[DFT (r2SCAN)] Cu4FeSe4 (space group I-42m): site-resolved magnetic moment (Fe) = 3.31 μ_B, site-resolved magnetic moment (Se) = 0.06 μ_B
[r2SCAN+rVV10] C14H16O2 (space group P-1): nearest-neighbour bond length d(C–H) = 1.08 Å, nearest-neighbour bond length d(C–O) = 1.22 Å, closest C–C contact distance = 1.34 Å
[DFT (r2SCAN)] Co₃Hf₂Mn (space group P6₃/mmc, #194): magnitude of the Hf spin magnetic moment with spin-orbit coupling = 0.36 μ_B, magnitude of the Mn spin magnetic moment with spin-orbit coupling = 2.82 μ_B, magnitude of the Co spin magnetic moment with spin-orbit coupling = 1.32 μ_B, total spin moment M_spin with spin–orbit coupling (SOC) = 5.08 μB per formula unit
[DFT (r2SCAN)] Co₈LaY₃ (space group R3m, #160): closest Co–Co contact distance = 2.49 Å, nearest-neighbour bond length d(Y–Co) = 2.88 Å, nearest-neighbour bond length d(La–Co) = 2.97 Å
[DFT (r2SCAN)] Mo₄Sc (space group I4/m, #87): abs. cross section per particle volume (small sphere in water, 400–700 nm) = 9.3 μm²/μm³, abs. cross section per particle volume (small sphere in water, 700–1350 nm) = 3.5 μm²/μm³
[DFT (r2SCAN)] Mg7Ag2In (space group P3m1): ωp = 5.74 eV, root mean square (RMS) electron velocity on the Fermi surface = 8.66 ×10⁵ m/s, resistivity–mean free path product (ρλ) = 13.8 ×10⁻¹⁶ Ω m², minimum plasma energy ħω_p = 4.93 eV, ħω_p (max) = 6.11 eV, resistivity × MFP along the best axis = 12.5 ×10⁻¹⁶ Ω m²
[DFT (r2SCAN)] BeSeO₄·4H₂O (space group Cmce, #64): r2SCAN gap without SOC = 4.99 eV
[r2SCAN+U] Mn₂NiO₂₄P₆V₃ (space group R3, #146): mean atoms-in-molecules (AIM) charge on Ni = 1.48 e, mean atoms-in-molecules (AIM) charge on Mn = 1.64 e, mean atoms-in-molecules (AIM) charge on V = 2.32 e, mean atoms-in-molecules (AIM) charge on P = 3.90 e, mean atoms-in-molecules (AIM) charge on O = -1.46 e
[r2SCAN+U] TiNbO4 (space group C2/m): Weiss constant θ = -92 K
[DFT (r2SCAN)] GaLaRh₂Si (space group I4mm, #107) (remark: metallic, and in good metals electrons carry most of the heat): K/G = 1.74, longitudinal sound velocity = 5.17 km/s, transverse acoustic velocity = 2.95 km/s, average sound velocity = 3.28 km/s, Debye temperature = 371 K, lower limit of lattice thermal conductivity = 0.89 W/m-K
[DFT (r2SCAN)] O₄PtS (space group P4₂/m, #84): per-atom electron population of the occupied Pt(5d) states = 8.4, Pt 5d-band center vs. VBM (occupied states) = -1.41 eV, per-atom electron population of the occupied S(3p) states = 1.2, S 3p-band center vs. VBM (occupied states) = -8.18 eV, per-atom electron population of the occupied O(2p) states = 4.8, O 2p-band center vs. VBM (occupied states) = -5.07 eV
[DFT (r2SCAN)] Au₂Pd₂V (space group I4/mmm, #139): ε2 at 0.5 eV excluding the intraband (Drude) term = 120, ε2 at 0.75 eV excluding the intraband (Drude) term = 59, ε2 at 1 eV excluding the intraband (Drude) term = 39, ε2 at 1.25 eV excluding the intraband (Drude) term = 32, ε2 at 1.5 eV excluding the intraband (Drude) term = 27, ε2 at 2 eV excluding the intraband (Drude) term = 22